compound, space group, system, theory, remark, result
4H-SiC, P63mc, "Cl on C's site next to Ga on Si's site, in its lowest form at each charge", DFT-HSE06, not checked against measurements, "change in formation energy at a hydrostatic volume change of -1.5% (charge +2, Fermi level at the valence band top) 295 meV; change in formation energy at a hydrostatic volume change of +1.5% (charge +2, Fermi level at the valence band top) -291 meV; change in formation energy at -2% biaxial strain in the (001) plane (charge +2, Fermi level at the valence band top) 874 meV; change in formation energy at +2% biaxial strain in the (001) plane (charge +2, Fermi level at the valence band top) -524 meV; change in formation energy at -1% strain under uniaxial stress along [100] in the most favourable orientation (charge +2, Fermi level at the valence band top) 264 meV; change in formation energy at +1% strain under uniaxial stress along [100] in the most favourable orientation (charge +2, Fermi level at the valence band top) -90 meV"
"(Ca, Ge)-codoped GaN in the rocksalt structure (25% and 25% of cation sites, respectively)", -, "relaxed lattice parameters and positions (zero stress), one Ga24Ca12Ge12N48 SQS, no configurational averaging", r2SCAN+rVV10, -, effective coordination number of N 3.8; mean bond length of N 2.039 Å
a bilayer of GaSe-type Ga2SSe (S-Ga-Ga-Se from the bottom) on PtSe2 in AbC AbbA stacking, -, "sites lettered from the bottom, anions in capitals, strained to a common lattice", HSE06-D3(BJ) on r2SCAN+rVV10 geometries, not checked against measurements, electrostatic potential step (vacuum above minus below) 328.9 mV
gaseous GaF2Br, -, name: bromodifluorogallium, binary-encounter-Bethe (BEB) theory on G0W0 levels//ωB97X-D3(BJ), not checked against measurements, total electron-impact ionization cross section at 100 eV 8.50 Å²; total electron-impact ionization cross section at 200 eV 7.40 Å²; total electron-impact ionization cross section at 500 eV 4.82 Å²; total electron-impact ionization cross section at 1000 eV 3.09 Å²
"In-Ga-Zn oxide (amorphous, 3:2:1 metal atomic ratio)", -, "O atom (neighbours Zn at 1.96 Å (which has 4 O), In at 1.99 Å (4 O), In at 2.07 Å (5 O)), non-defective cell, melt-quench realization 2, spectrum broadened by 1 eV, photon energies calibrated using the experimental ZnO peak", r2SCAN with half a core hole, such values missed their lab check; a learned potential made the glass, onset of the O K-edge absorption (where the cross-section reaches 0.25 Mb) 531.13 eV; centroid of the O K-edge absorption (over 528 to 548 eV) 538.42 eV; peak energy of the O K-edge absorption (1st of 3 peaks) 532.6 eV; peak energy of the O K-edge absorption (2nd of 3 peaks) 536.7 eV; peak energy of the O K-edge absorption (3rd of 3 peaks) 542.2 eV
InGaZnO4, P2/m, "W on In's site next to a vacancy of In, Ga and Zn ordered in rows, charge +1, spin 1/2, on the In site with 6 O at a mean 2.19 Å and the In site with 6 O at a mean 2.19 Å, about C1 symmetry, nucleus: In with 6 O at 2.07 to 2.47 Å, 4.05 Å from the atom with the most spin", DFT-HSE06, -, quadrupole coupling eQVzz/h of ¹¹⁵In -248 MHz; field-gradient asymmetry η 0.79; net spin on the atom (in its Voronoi cell) 0.000 electrons
amorphous Ga-Zn oxide (Ga:Zn = 1:1), -, "O atom (bonded to 4 Zn; 3.13 Å from the defect) at an O vacancy holding two H (charge 0; as two H on metals; the missing O was bonded to 2 Ga and 1 Zn; nearest metals Ga at 1.8 Å, Zn at 2.0 Å, Zn at 3.0 Å, Zn at 3.1 Å and Ga at 3.2 Å)", DFT-r2SCAN, not checked against measurements; a learned potential made the glass; includes a lasting rearrangement of the glass; with the core hole its sign may differ, initial-state O 1s binding-energy shift (relative to its element's mean in the defect-free film) -0.49 eV; initial-state O 1s binding-energy shift (relative to the same atom without the defect) 0.08 eV
"In-Ga-Zn oxide (amorphous, 5:1:3 metal atomic ratio)", -, "In atom (with a share of the trapped electrons; neighbours O at 2.15, 2.17, 2.26 and 2.60 Å; nearest metal Zn at 2.61 Å; 3.01 Å from the defect) at interstitial H (charge -1; as a hydroxyl; nearest metals Zn at 2.4 Å, Zn at 2.5 Å, In at 2.7 Å, In at 3.0 Å and Zn at 3.1 Å)", LAK ΔSCF on r2SCAN geometries, "not checked against measurements; a learned potential made the glass; it may ionize in a larger cell; metals trap two of the electrons, and in HSE06 such forms are almost never as stable as charge +1; without the cell's charged background, about 0.2 eV higher per unit of positive charge", core-level In 3d binding-energy shift (relative to its element's mean in the defect-free film) -0.98 eV
α-cristobalite SiO2(101) slab with single (Q3) silanols at a coverage of 4.9 nm⁻², -, "S atom (in ClHSSb; bonded to H and Sb; accepting an H bond from O) of the adsorbed product of the step O-SbCl2* + H2S → O-SbCl(SH)* + HCl (earlier: SbCl3 binds at O-H and loses Cl as HCl), at a coverage of 0.61/nm²", PBEsol ΔSCF on r2SCAN+rVV10 geometries, "not checked against measurements; the product may have lower forms; less sure, as electrons probably drifted into a level that the hole pulls down", core-level S 2p3/2 binding-energy shift (relative to S bonded to 2 H in gaseous H2S) -1.56 eV
monoclinic HfO2, P21/c, "Ta on Hf's site next to Zr on Hf's site, charge -1, spin 1, about C1 symmetry, nucleus: Hf with 7 O at 2.04 to 2.26 Å, 3.4 Å from the atom with the most spin", PBEsol on HSE06 geometries, -, net spin on the atom (in its Voronoi cell) 0.028 electrons
"Cl-covered Pd(111) at a coverage of 7.6 Cl atoms/nm², starting from the clean surface", -, "reaction Cl(g) → Cl(surface), lateral cell area of 0.79 nm²", rev-vdW-DF2//r2SCAN+rVV10, r2SCAN+rVV10 missed its lab check; its electronic state is in doubt; r2SCAN+rVV10's magnetism here may be an artefact, mean reaction energy (from zero up to this coverage) -2.88 eV
MgZnO2 (Pmc21) with 6.25% of the Zn sites occupied by Ce (1.3×10²¹ cm⁻³), -, "chemically ordered alloy, periodic neutral impurities, r2SCAN lattice of the undoped host, spin-orbit coupling neglected", LAK on r2SCAN geometries, not checked against measurements, magnetic moment per dopant 1.02 μB; magnetic moment on Ce 1.00 μB; magnetic moment on Ce's neighbors -0.04 μB
diamond cubic Si, Fd-3m, "interstitial Pd, neutral, 1e20 defects/cm³", r2SCAN + T-matrix and Boltzmann transport, "this method missed its lab check; rough, as an atom is too loosely held to be harmonic", "lattice thermal conductivity at 300 K (with only the defect's force-constant change, as if it had no mass) 78.9 W/(m K)"
single arsenic vacancy near the interface of fully strained In0.5Al0.5As on (001)-oriented In0.5Ga0.5As, -, "d_int = 8.1 Å in In0.5Al0.5As (interface #2), 1NN shell: 2 Al, 2 In", DFT-HSE06, one site in one model; this method missed its lab check, effective correlation energy U (charge 0) -0.18 eV
In-Ga-O in the amorphous phase (In:Ga at. ratio 1:5), -, "Ga atom (bonded to 4 O at 1.81 to 1.86 Å) (the lower in coupling of 2 such), quenched structure 3, no defects", LAK on r2SCAN geometries, such values missed their lab check; a learned potential made the glass, quadrupole coupling C_Q of ⁷¹Ga -16.7 MHz
monolayer TaOClI in the NbOI2 structure with alternating Cl and I bridges and metal–metal dimers across the Cl bridges, -, "paraelectric phase, on the ferroelectric lattice", DFT (LDA), not checked against measurements; it has no polar well, energy relative to the polar form 0.0 meV per 8-atom cell
In-Zn-O in the amorphous phase (In:Zn at. ratio 2:1), -, "O atom (bonded to 1 In and 3 Zn at 1.94 to 2.23 Å), quenched structure 6, no defects", r2SCAN with semicore states, such values missed their lab check; a learned potential made the glass, quadrupole coupling C_Q of ¹⁷O -2.23 MHz
AlN, -, "Zr–O complex (Zr(Al)–O(N)), charge -1, spin 1/2, about Cs symmetry, nucleus: Zr with 1 O at 2.11 Å and 4 N at 2.11 to 2.80 Å, part of the defect and with the most spin", DD-PBE0 on HSE06 geometries, "hardly checked against measurements for such a metal; much of the isotropic part may be the PAW potential's error; the isotropic part is numerically unsure by about 3 MHz; the orbital term is left out, and may be large; the isotropic part lacks core polarization", isotropic ⁹¹Zr hyperfine coupling a 39.9 MHz
"aqueous cleavage of the Si-O bond of SiF-O at a corner of the cage Si4O6, whose other corners bear H (a cluster model of SiO2) by water (helped by H3PO4)", -, "associative alternative to the lowest reaction path identified, at 1 M etchant with 3 more explicit waters", LC-ωPBE-D3(BJ)/SMD//B3LYP-D4, this method missed its lab check, Gibbs energy barrier at 25 °C (largest rise from the reactants or any minimum reached first) 36.5 kJ/mol
gas-phase dissociative ionization e⁻ + Cu(acac)(py) → Cu(py) + acac⁺ (rearranged) + 2 e⁻, -, "acac: acetylacetonato, py: pyridine", ωB97M-V//ωB97X-D3(BJ), not checked against measurements, thermochemical threshold energy at 0 K 12.42 eV
NZr, Fm-3m, "bound Br–vacancy pair, with the vacancy on the Zr site,, Br adjacent to 6 N and 4 Zr", DFT-r2SCAN, "not checked against measurements; the small cell strains the interstitial, raising its energy", "binding energy of interstitial Br to the vacancy (positive if they attract, without zero-point energy) 4.54 eV; binding energy of interstitial Br to the vacancy (positive if they attract, with zero-point energy) 4.56 eV"
"In-Ga-Zn oxide (amorphous, 2:1:1 metal atomic ratio)", -, "In atom (neighbours O at 2.13, 2.16, 2.17 and 2.28 Å; H at 1.75 Å; nearest metal Ga at 3.16 Å; 1.75 Å from the defect) at two interstitial H from a split H2 (charge 0; as one H on metal and a hydroxyl; the metals nearest to either H are In at 1.7 Å, Zn at 2.5 Å, Ga at 2.6 Å, In at 2.6 Å and Ga at 3.0 Å)", DFT-r2SCAN, "such values missed their lab check, which had only other elements; a learned potential made the glass; the structure isn't a minimum in HSE06", quadrupole coupling C_Q of ¹¹⁵In -322 MHz; field-gradient asymmetry η 0.69
CH3OH* → CH2OH* + H* on Mo(321) precovered with 3.0 (CH3)3CN/nm², -, simulation cell of 1.67 nm² in the surface plane, r2SCAN+rVV10//rev-vdW-DF2, "the same calculation in rev-vdW-DF2 missed its lab check on clean surfaces' barriers; the layer has a lower arrangement that the search missed; the layer rearranges into a higher form than its reference, and a lower one may exist; the search may have missed a lower arrangement of the layer", activation barrier from the adsorbed reactant 0.92 eV; reverse activation barrier from the separately adsorbed products 1.83 eV
CoSi, P213, "B20 structure, in tension along [100], other stresses relaxed", RPBE, -, true tensile stress (at 1% tensile strain) 2.56 GPa; true tensile stress (at 2.5% tensile strain) 5.95 GPa; true tensile stress (at 5% tensile strain) 10.3 GPa; true tensile stress (at 7.5% tensile strain) 13.5 GPa; true tensile stress (at 10% tensile strain) 15.7 GPa; true tensile stress (at 12.5% tensile strain) 17.2 GPa